pseudomorphic Al0.25Ga0.75N on GaN(0001), N atom (bonded to 4 Ga at 1.93 to 1.97 Å; 3.2 Å from the defect's centre; 3.6 Å into the GaN from the interface at the N face (000-1) of GaN) at an N vacancy (charge +1; 3.6 Å into the GaN from the interface at the N face (000-1) of GaN) in a stack by r2SCAN ΔSCF on HSE06 geometries (remark: atoms' shifts narrowly missed their lab check; one small model of the interface; the alloy is an ordered stand-in) => core-level N 1s binding-energy shift (relative to the mean line inside the GaN without the defect) 0.37 eV
bare Cu(111) surface, N atom (bonded to 2 C and Zr; N-C 1.45 Å, N-Zr 2.06 Å) of intact adsorbed Zr(NEtMe)4, surface coverage 0.67 nm⁻² by RPBE ΔSCF on r2SCAN+rVV10 geometries (remark: not checked against measurements) => core-level N 1s binding-energy shift (relative to N bonded to 2 C and Zr in gaseous Zr(NEtMe)4, after adding the adsorbate-free surface's work function) -0.09 eV
BN (F-43m), Be on B's site next to interstitial H, charge 0, atom: N with 1 H at 1.02 Å and 3 B at 1.56 to 1.57 Å, 1.0 Å from the defect by r2SCAN ΔSCF (remark: such values missed their lab check) => core-level N 1s binding-energy shift (relative to the perfect crystal) 0.78 eV, initial-state part of the N 1s shift (relative to the perfect crystal) 0.74 eV, final-state (screening) part of the N 1s shift (relative to the perfect crystal) 0.04 eV
β-Si3N4 (0001) surface without adsorbates, N atom (in H6NSi3; bonded to 3 Si) of reacted trisilylamine (split into H6NSi3 (on N and Si) and 3 × H (on Si)), surface coverage 0.67 nm⁻² by r2SCAN ΔSCF on r2SCAN+rVV10 geometries (remark: not checked against measurements; the surface is metastable, as it has a lower form; other products may be lower) => core-level N 1s binding-energy shift (relative to N bonded to 3 Si in gaseous SiH3(NSi2H6)) 0.22 eV, initial-state part of the N 1s shift (relative to N bonded to 3 Si in gaseous SiH3(NSi2H6)) 1.63 eV, final-state (screening) part of the N 1s shift (relative to N bonded to 3 Si in gaseous SiH3(NSi2H6)) -1.41 eV
bare Pd(111) surface, N atom (in C6H18N3Si; bonded to 2 C and Si) of reacted SiH(NMe2)3 (split into C6H18N3Si (on Pd) and H (on Pd)), surface coverage 0.95 nm⁻² by PBEsol ΔSCF on r2SCAN+rVV10 geometries (remark: not checked against measurements; other products may be lower) => core-level N 1s binding-energy shift (relative to N bonded to 2 C and Si in gaseous SiH(NMe2)3, after adding the adsorbate-free surface's work function) -0.15 eV
bare Ir(111), N atom (in C2H6N; bonded to 2 C, and to Ir of the surface) of reacted ZrCp(NMe2)3 (split into C9H17N2Zr (on Ir) and C2H6N (on Ir)), coverage 0.98 per nm² by RPBE ΔSCF on r2SCAN+rVV10 geometries (remark: not checked against measurements; other products may be lower) => core-level N 1s binding-energy shift (relative to N bonded to 2 C and Zr in gaseous ZrCp(NMe2)3, a mean over 3 such atoms, after adding the adsorbate-free surface's work function) 0.21 eV
amorphous HfO2 with 6.7 OH per nm², N atom (in C7H12HfNO; bonded to 2 C and Hf) of the adsorbed product of the step O-Hf(C5H5)(NMe2)2* + H2O → O-Hf(C5H5)(NMe2)(OH)* + HNMe2 (earlier: HfCp(NMe2)3 binds at O-H and loses NMe2 as HNMe2), coverage 0.84 per nm² by PBEsol ΔSCF on r2SCAN+rVV10 geometries (remark: not checked against measurements; one small patch, and a learned potential made the glass; the product may have lower forms) => core-level N 1s binding-energy shift (relative to N bonded to 2 C and Hf in gaseous HfCp(NMe2)3, a mean over 3 such atoms) -0.90 eV
hydroxylated α-Al2O3(0001) (15.3 bridging OH/nm²), N atom (in a molecule with no bond to the surface; bonded to H and 2 Si; donating an H bond to O) of intact adsorbed SiMe3(NHSiMe3), surface coverage 0.73 nm⁻² by HSE06 ΔSCF on r2SCAN+rVV10 geometries (remark: not checked against measurements) => core-level N 1s binding-energy shift (relative to N bonded to H and 2 Si in gaseous SiMe3(NHSiMe3)) -1.13 eV
gaseous nitric acid (HNO3), N atom (bonded to 3 O), in the isolated-molecule limit by CCSD(T) with a fixed core hole on r2SCAN+rVV10 geometries => core-level N 1s binding-energy shift (relative to N bonded to 3 H in gaseous NH3) 8.99 eV
w-AlN, V(N)-Zn(Al) complex, charge +2, atom: N with 3 Al at 1.85 to 1.88 Å and 1 Zn at 1.93 Å, 1.9 Å from the defect by PBEsol ΔSCF on r2SCAN geometries (remark: such values missed their lab check) => core-level N 1s binding-energy shift (relative to the perfect crystal) 0.50 eV
Si(001) with an overlayer of Si2N2O, N atom (bonded to 2 Si at 1.66 to 1.69 Å with an angle of 138°; 3.5 Å from the defect's centre; 0.3 Å into the Si from the interface) at an N vacancy (charge -1; 3.2 Å into the amorphous Si2N2O from the interface) in a stack by PBEsol ΔSCF on HSE06 geometries (remark: atoms' shifts narrowly missed their lab check; one small model of the interface; includes this model's interface dipole) => core-level N 1s binding-energy shift (relative to the mean line inside the amorphous Si2N2O without the defect) -2.36 eV, initial-state part of the N 1s shift (relative to the mean line inside the amorphous Si2N2O without the defect) -1.17 eV, final-state (screening) part of the N 1s shift (relative to the mean line inside the amorphous Si2N2O without the defect) -1.19 eV
bare Ta(110) surface, N atom (in C2H6N; bonded to 2 C, and to 2 Ta of the surface) of the adsorbed product of the step Hf(NMe2)4 → Hf(NMe2)3* + NMe2*, surface coverage 0.81 nm⁻² by r2SCAN ΔSCF on r2SCAN+rVV10 geometries (remark: not checked against measurements; the product may have lower forms) => core-level N 1s binding-energy shift (relative to N bonded to 2 C and Hf in gaseous Hf(NMe2)4, after adding the adsorbate-free surface's work function) 0.52 eV, initial-state part of the N 1s shift (relative to N bonded to 2 C and Hf in gaseous Hf(NMe2)4, after adding the adsorbate-free surface's work function) 2.75 eV, final-state (screening) part of the N 1s shift (relative to N bonded to 2 C and Hf in gaseous Hf(NMe2)4, after adding the adsorbate-free surface's work function) -2.23 eV
Si3N4 on the polar faces of GaN, N atom (bonded to 2 H at 1.01 Å and 1 Si at 1.70 Å; bonded to the added H; 1.6 Å into the amorphous Si3N4 from the interface at the N face (000-1) of GaN) at interstitial H (charge +1; 1.9 Å into the amorphous Si3N4 from the interface at the N face (000-1) of GaN) in a stack by PBEsol ΔSCF on HSE06 geometries (remark: atoms' shifts narrowly missed their lab check; one small model of the interface) => core-level N 1s binding-energy shift (relative to the same atom without the defect) 0.49 eV, initial-state part of the N 1s shift (relative to the same atom without the defect) -0.16 eV, final-state (screening) part of the N 1s shift (relative to the same atom without the defect) 0.65 eV
hydroxyl-covered β-Ga2O3(010) slab with 5.8 terminal and 5.8 bridging OH per nm² of surface, N atom (in H3N2; bonded to H and N, and to Ga of the surface; accepting an H bond from O) of the adsorbed product of the step OH* + N2H4 → NHNH2* + H2O, surface coverage 0.73 nm⁻² by PBEsol ΔSCF on r2SCAN+rVV10 geometries (remark: not checked against measurements; the product may have lower forms) => core-level N 1s binding-energy shift (relative to N bonded to 2 H and N in gaseous N2H4) -2.24 eV
bare Ge(100) slab with p(2×2) dimer buckling, N atom (bonded to 2 C and Ti; one of 2 alike) of intact adsorbed Ti(NMe2)4, surface coverage 0.78 nm⁻² by r2SCAN ΔSCF on r2SCAN+rVV10 geometries (remark: not checked against measurements; less sure, as electrons probably drifted into a level that the hole pulls down) => core-level N 1s binding-energy shift (relative to N bonded to 2 C and Ti in gaseous Ti(NMe2)4) 0.13 eV, final-state (screening) part of the N 1s shift (relative to N bonded to 2 C and Ti in gaseous Ti(NMe2)4) -1.85 eV
GaN/SiO2 heterostructure formed on the polar surfaces of GaN, N atom (bonded to 1 Si at 1.88 Å and 3 Ga at 1.91 to 1.97 Å; bonded to the added Si; 1.5 Å into the GaN from the interface at the Ga face (0001) of GaN) at a Ga dangling bond (backed by three N) with Si in place of the Ga (charge 0; 0.6 Å into the GaN from the interface at the Ga face (0001) of GaN) in a stack by HSE06 ΔSCF (remark: atoms' shifts narrowly missed their lab check; one small model of the interface) => core-level N 1s binding-energy shift (relative to the mean line inside the GaN without the defect) -0.30 eV